{"formula": "aqueous cleavage of the Si-O bond of SiF3-OPO(OH)2 (a cluster model of phosphosilicate glass) by HF with H3O⁺", "case": "3 further explicit waters, etchant at 1 mol/L, its parts already together, associative path", "xc": "PBE0-D3(BJ)/SMD//B3LYP-D4", "remark": "this method missed its lab check", "G_rel of the reactant complex (RC) at 25 °C, with the infinitely separated reactants set to zero [kJ mol⁻¹]": 0.5, "Gibbs energy of activation for TS1 measured from the separated reactants (Si-F formation and H transfer, 25 °C) [kJ mol⁻¹]": 18.6, "Gibbs free energy at 25 °C of adduct intermediate Int1 referenced to the infinitely separated reactants [kJ mol⁻¹]": -25.9, "Gibbs free energy of TS2 (Si–O bond formation) relative to the separated reactants at 25 °C [kJ mol⁻¹]": -12.4, "ΔG of the second intermediate vs. separated reactants (adduct, 25 °C) [kJ mol⁻¹]": -25.1, "ΔG(TS3, Si–O cleavage) vs. separated reactants at 25 °C [kJ mol⁻¹]": -3.7}
{"formula": "amorphous multicomponent oxide with In, Ga and Zn cations in a mole ratio of 1:3:2", "case": "O atom (neighbours Ga at 1.91 Å (which has 4 O), Ga at 1.95 Å (5 O), Zn at 2.20 Å (5 O), In at 2.33 Å (6 O)), defect-free, quenched sample 1, 1 eV broadening, energy scale calibrated to ZnO's measured peak", "xc": "r²SCAN with half a core hole", "remark": "such values missed their lab check; a learned potential made the glass", "X-ray absorption onset E_onset at the O K edge (0.25 Mb criterion) [eV]": 532.31, "absorption-weighted mean photon energy ⟨E⟩ at the O K edge from 528 to 548 eV [eV]": 538.64, "O K-edge NEXAFS peak position (1st of 4) [eV]": 534.7, "photon energy of O K-edge absorption peak 2 of 4 [eV]": 537.1, "O K-edge photoabsorption peak location (no. 3 of 4) [eV]": 539.8, "energy position of peak 4 of 4 in the O K-edge X-ray absorption near-edge structure [eV]": 545.6}
{"formula": "Si(100)-(2×1), with one OH and one H on each dimer, and every OH on the same side of the row", "case": "Al atom (in C2H6Al; bonded to 2 C, and to 2 O of the surface) of reacted AlMe3 (split into C2H7AlO (with OH from the slab, on O) and CH3 (on Si)), coverage 0.85 per nm²", "xc": "PBEsol ΔSCF on r²SCAN+rVV10 geometries", "remark": "its lab check passed, but had no case like this; its calibration, in a metal, may not carry over; other products may be lower", "Al 2p3/2 binding energy (referenced to the vacuum level of the adsorbate-free surface, calibrated to one measured line) [eV]": 77.47}
{"formula": "H3O⁺-mediated Ge–O bond hydrolysis in Ge(OH)3–OGeH3 (GeO2 cluster model) in aqueous solution", "case": "3 further explicit waters, etchant at 1 mol/L, associative path", "xc": "ωB97M-V/C-PCM//B3LYP-D4", "remark": "this method missed its lab check; the change with temperature is unreliable; probably too high, as the hydronium must stay beside the bond", "decadic logarithm of the Eyring–Polanyi rate per bond in s⁻¹ at 80 °C with etchant at 1 mol dm⁻³": 0.5, "decadic logarithm of the Eyring–Polanyi rate per bond in s⁻¹ at 160 °C with etchant at 1 mol dm⁻³": 0.6}
{"formula": "Si + As system (two neutral atoms in free space)", "case": "lowest electronic state found, relative to the separate atoms", "xc": "scalar-relativistic Hartree-Fock", "remark": "not checked against measurements", "pair interaction energy at an interatomic distance of 1.1 Å [eV]": 52.13, "pair interaction energy at an interatomic distance of 1.2 Å [eV]": 35.01, "pair interaction energy at an interatomic distance of 1.3 Å [eV]": 23.01, "pair interaction energy at an interatomic distance of 1.4 Å [eV]": 14.56, "pair interaction energy at an interatomic distance of 1.5 Å [eV]": 8.710, "pair interaction energy at an interatomic distance of 1.6 Å [eV]": 4.780}
{"formula": "titanium ruthenium silicide TiRuSi", "sg": "Pnma", "case": "r2SCAN structure, axes b < a < c", "xc": "DFT (PBEsol)", "Sharvin conductance per unit area through the (001) plane [×10¹⁵ S/m²]": 0.151, "Sharvin conductance per unit area through the (100) plane [×10¹⁵ S/m²]": 0.125, "Sharvin conductance per unit area through the (010) plane [×10¹⁵ S/m²]": 0.154, "Sharvin conductance per unit area through the (110) plane [×10¹⁵ S/m²]": 0.145, "Sharvin conductance per unit area through the (101) plane [×10¹⁵ S/m²]": 0.141, "Sharvin conductance per unit area through the (011) plane [×10¹⁵ S/m²]": 0.159}
{"formula": "rearranged OH-terminated amorphous InGaZnO4 with 5.2 OH/nm² replaced by F", "case": "1.16 nm² cell", "xc": "rev-vdW-DF2//r²SCAN+rVV10", "remark": "one patch of a glass that a learned potential made", "change in the vacuum level from the unmodified surface, with potentials aligned deep in the slab [eV]": 1.39}
{"formula": "Ge", "sg": "Fd-3m", "case": "Ge-site V at the (111) ISF, charge +1, relative to its site in the bulk", "xc": "PBEsol on rescaled r²SCAN geometries (VASP)", "remark": "not checked against measurements; the charge may not stay on the guest", "site energy at 0.4 Å from the fault center (hexagonal stacking) [eV]": -0.029, "site energy at 2.9 Å from the fault center (hexagonal stacking) [eV]": -0.012, "site energy at 3.7 Å from the fault center (cubic stacking) [eV]": -0.037}
{"formula": "neutral Ne atom interacting with a second neutral Ne atom in vacuum", "case": "lowest electronic state found", "xc": "scalar-relativistic r²SCAN", "highest occupied molecular orbital energy at a separation of 0.1 Å [eV]": -2.34, "highest occupied molecular orbital energy at a separation of 0.125 Å [eV]": -2.00, "highest occupied molecular orbital energy at a separation of 0.15 Å [eV]": -4.40, "highest occupied molecular orbital energy at a separation of 0.2 Å [eV]": -9.80, "highest occupied molecular orbital energy at a separation of 0.25 Å [eV]": -7.50, "highest occupied molecular orbital energy at a separation of 0.3 Å [eV]": -5.61}
{"formula": "bare Mo(110)", "case": "ordered monolayer of the thiol C12H23F3S (R-SH → RS* + ½ H2, R = 12,12,12-trifluorododecyl), 4.77 molecules per nm², 1 per cell", "xc": "optB88-vdW on rev-vdW-DF2 geometries", "remark": "not checked against measurements; noisy by about 0.05 eV", "Φ_bare [eV]": 4.85}
{"formula": "hydroxylated α-Al2O3(0001) surface with 15.3 bridging OH groups per nm²", "case": "loss peak (mostly the O-H stretch of hydrogen-bonded OH bonded to two Al) in the infrared difference spectrum (after less before, reacting groups only, field normal to the surface, 20 cm-1 line width) of the step O-MoF5* + H2O → O-MoF4(OH)* + HF (earlier: MoF6 binds at O-H and loses F as HF), 1.4 nm² cell", "xc": "r²SCAN+rVV10", "remark": "not checked against measurements; the product may have lower forms", "IR int. loss (normalized per cell, height-matched single line) [km/mol]": 51}
{"formula": "Ga + Ge system (two neutral atoms in free space)", "case": "lowest electronic state found, relative to the separate atoms", "xc": "scalar-relativistic Hartree-Fock", "remark": "not checked against measurements", "pair interaction energy at an interatomic distance of 1.2 Å [eV]": 42.00, "pair interaction energy at an interatomic distance of 1.3 Å [eV]": 27.56, "pair interaction energy at an interatomic distance of 1.4 Å [eV]": 18.25, "pair interaction energy at an interatomic distance of 1.5 Å [eV]": 12.06, "pair interaction energy at an interatomic distance of 1.6 Å [eV]": 7.876, "pair interaction energy at an interatomic distance of 1.8 Å [eV]": 2.768}
{"formula": "surface reaction SiCl3N(C(CH3)(NCH3))(CH3)(ads) → Me-amd(ads) + SiCl3(ads) on CoSi2(111) (Si termination)", "case": "Me-amd: N,N'-dimethylacetamidinate", "xc": "harmonic transition-state theory on RPBE//rev-vdW-DF2", "remark": "only an estimate, as no saddle converged", "log10(k_rev/s⁻¹) at 300 °C, per site at unit coverages": -5.1, "log10 γ at 300 °C, γ = reaction probability per gas-surface collision": -22.6}
{"formula": "aqueous conversion of [Cu(C4H4O6)(H2O)2]⁻ (roughly seesaw, singlet, ligand bound by 2 alcohol OH, protonated at coordinated alcohol O ×2) to [Cu(C4H4O6)(H2O)2]⁻ (seesaw, singlet, ligand bound by 1 alcohol OH and 1 carboxyl O, protonated at alcohol O and coordinated alcohol O)", "case": "ligand, in any protonation state: L-tartrate", "xc": "r²SCAN-D4/SMD//B3LYP-D4 with no outer waters", "remark": "not checked against measurements", "standard ΔG at 25 °C [kJ mol⁻¹]": -3.6}
{"formula": "gaseous SnMe3(CH2SiMe3)", "xc": "PBE0-D3(BJ)", "shortest Sn-C bond length (center to ligand) [Å]": 2.151, "longest Sn-C bond length, centre to ligand [Å]": 2.155, "partial charge on the central Sn from IAO population analysis [e]": 1.18, "QTAIM charge on the central Sn [e]": 1.61}
{"formula": "tantalum nitride Ta2N", "sg": "P-31m", "case": "Li solute, rich limits set by the pure elements or spontaneous vacancies, ignoring other compounds", "xc": "RPBE on r²SCAN geometries", "remark": "the same calculation in r2SCAN missed its lab check", "equilibrium activation energy for diffusion by the Ta vacancy mechanism, relative to its most stable site (Ta-rich limit) [eV]": 5.43, "activation energy for Ta-vacancy-mediated diffusion at equilibrium under N-rich conditions, referenced to the most stable site [eV]": 4.26}
{"formula": "elementary reaction Ta(CH3C(CH2)CH3)I4* → TaI4* + CH3C(CH2)CH3* on the Al termination of Al3Ta(110)", "xc": "harmonic transition-state theory on rev-vdW-DF2", "remark": "this method missed its lab check on barriers; close to its periodic image, so may depend on the cell's size", "200 °C forward rate constant, log10(k/s⁻¹)": 10.5, "300 °C forward rate constant, log10(k/s⁻¹)": 10.9, "400 °C forward rate constant, log10(k/s⁻¹)": 11.2, "log10(k_rev/s⁻¹) at 300 °C, per site at unit coverages": -0.6}
{"formula": "Rh", "sg": "Fm-3m", "case": "oxygen atoms inserted at random interstitial positions, 12.0 per 100 lattice sites", "xc": "DFT (PBEsol)", "root-mean-square displacement of atoms from their ideal lattice positions [Å]": 0.21, "largest principal strain against the perfect crystal at equal volume (in any cell, uncertain by up to 2 points) [%]": 0.6, "mean coordination number (CN) of an interstitial with Rh atoms": 4}
{"formula": "MoI4 on Si-terminated Mo3Si(110)", "xc": "rev-vdW-DF2", "shortest bond from adsorbate Mo to surface Mo [Å]": 2.42, "shortest adsorbate-to-substrate Mo–Si bond distance [Å]": 2.56, "shortest adsorbate-to-substrate I–Si bond distance [Å]": 2.73, "shortest adsorbate-to-substrate I–Mo bond distance [Å]": 2.91, "longest intra-adsorbate Mo-I bond length [Å]": 2.87}
{"formula": "monoclinic ZrO2", "case": "Fe-for-Zr substitution (Fe_Zr)", "xc": "DD-RSH-CAM", "nearest-neighbor Fe-O distance (charge state -1) [Å]": 1.96, "displacement of Fe from the lattice site in charge state -1 [Å]": 0.14, "nearest-neighbor Fe-O distance (charge state -2) [Å]": 2.10, "displacement of Fe from the lattice site in charge state -2 [Å]": 0.08}
{"formula": "gas-phase dissociative electron attachment e⁻ + HfCl3(NMe2) → HfCl3 + NMe2⁻", "xc": "r²SCAN-D4//ωB97X-D3(BJ)", "remark": "not checked against measurements", "0 K thermochemical threshold energy [eV]": 3.62}
{"formula": "reaction Al(acac)(CH3)* → Al(CH3)* + acac* on Al-terminated RuAl(100)", "case": "acac: acetylacetonate", "xc": "harmonic transition-state theory on optB88-vdW//rev-vdW-DF2", "remark": "the same calculation in rev-vdW-DF2 missed its lab check on barriers", "200 °C forward rate constant, log10(k/s⁻¹)": -7.9, "300 °C forward rate constant, log10(k/s⁻¹)": -3.7, "400 °C forward rate constant, log10(k/s⁻¹)": -1.0, "log10(k_rev/s⁻¹) at 300 °C, per site at unit coverages": 13.0}
{"formula": "gas-phase reaction SiH(CH3)3 + HCl → SiCl(CH3)3 + H2", "xc": "transition-state theory with Eckart tunneling on CCSD(T)//ωB97X-D3(BJ)", "remark": "the same calculation in ωB97M-V missed its lab check on rates", "log10 k_HPL at 100 °C (k in cm³/molecule/s)": -32.4, "log10 k_HPL at 200 °C (k in cm³/molecule/s)": -28.3, "log10 k_HPL at 300 °C (k in cm³/molecule/s)": -25.6, "log10 k_HPL at 400 °C (k in cm³/molecule/s)": -23.6}
{"formula": "CuAl", "sg": "C2/m", "case": "Ni on Al's site, the 4i Al site whose nearest neighbor is Cu at 2.43 Å, cell with β = 125°", "xc": "PBEsol + defect scattering theory", "remark": "not checked against measurements", "average residual resistivity per at.% over crystal directions, dilute limit [μΩ cm per at.%]": 6.73}
{"formula": "interstitial Ti in amorphous TaN", "case": "relaxed from the largest voids, mean over sites", "xc": "r2SCAN meta-GGA", "remark": "not checked against measurements; a learned potential made the glass", "solution energy relative to bulk Ti [eV]": -1.06}
{"formula": "amorphous In-Ga-Zn oxide (In:Ga:Zn = 2:2:1)", "case": "O atom (bonded to 1 In, 1 Ga and 1 Zn at 1.85 to 2.15 Å), defect-free, quenched sample 4", "xc": "r²SCAN with semicore states", "remark": "such values missed their lab check; a learned potential made the glass", "¹⁷O quadrupole coupling C_Q (eQV_zz/h) [MHz]": 4.10}
{"formula": "bare Si(001)-2×1 surface", "case": "reaction C2H4(g) → C2H4* (addition to dangling bonds; one C atom bonds to each site) at neighbouring atoms of two dimers in one row (bare Ge and bare Ge), 2.36 nm² cell", "xc": "rev-vdW-DF2//r²SCAN+rVV10", "remark": "not checked against measurements", "reactant adsorption energy (negative if bound) [eV]": -0.59}
{"formula": "gas-phase reaction GaEt3(OMe2) → GaEt3 + Me2O", "xc": "r²SCAN-D4//PBE0-D3(BJ)", "remark": "this method missed its lab check", "bond dissociation enthalpy at 298 K [kJ mol⁻¹]": 50.4}
{"formula": "scandium aluminum nitride ScAl7N8", "sg": "Cm", "case": "Ti interstitial (Ti_i), an ordered alloy", "xc": "DD-RSH-CAM", "remark": "a lower state may be missing; less sure for a partly filled d or f shell; this method missed its lab check", "(0/+) thermodynamic transition level above the valence band edge [eV]": 5.31, "(0/+) thermodynamic transition level below the conduction band edge [eV]": 0.71}
{"formula": "tetragonal (P42/nmc) HfO2:Nb,N with Nb at a cation-site fraction of 3.12% and N at an anion-site fraction of 1.56%", "case": "stress-free, one quasi-random Hf31NbO63N cell", "xc": "DFT (PBEsol)", "remark": "not checked against measurements", "theoretical band gap E_g (counting any defect levels) [eV]": 3.48}
{"formula": "sinoite (Si2N2O)", "case": "Zn-for-Si substitution (Zn_Si), charge 0, spin 1, about C1 symmetry", "xc": "PBEsol on HSE06 geometries", "combined contribution of all nitrogen atoms to the net spin magnetisation [electrons]": 1.67, "combined contribution of all oxygen atoms to the net spin magnetisation [electrons]": 0.22, "combined contribution of all silicon atoms to the net spin magnetisation [electrons]": 0.03, "combined contribution of all zinc atoms to the net spin magnetisation [electrons]": 0.09}
{"formula": "YNi4Si", "sg": "Cmmm", "case": "averaged over orientations, single crystal with fully diffuse surfaces, with the a axis shorter than b", "xc": "r²SCAN + a Boltzmann size-effect model", "remark": "not checked against measurements; its bulk resistivity comes from a calculation that missed its lab check", "ρ_film (5 nm, 295 K) [μΩ cm]": 26.9, "ρ_film (10 nm, 295 K) [μΩ cm]": 21.1, "ρ_film (20 nm, 295 K) [μΩ cm]": 18.1, "ρ_film (50 nm, 295 K) [μΩ cm]": 16.3}